DFT results

r²SCAN gives silicon incorporated on the phosphorus sublattice (site 4 of 4) in ordered Ga0.75Al0.25P [P1, No. 1] (1-in-16 replacement) a unit-cell parameter a of 3.859 Å, a unit-cell edge length b of 6.701 Å, a lattice constant c of 6.702 Å, an average distance from the dopant site to its 4 nearest neighbors of 2.384 Å and a per-atom volume change ΔV/V0 of 0.654 %. r²SCAN predicts that mercury incorporated on the gallium sublattice in gallium antimonide (GaSb) (1-in-16 replacement) has a unit-cell parameter a of 6.147 Å, an average distance from the dopant site to its 4 nearest neighbors of 2.753 Å and a per-atom volume change ΔV/V0 of 0.862 %.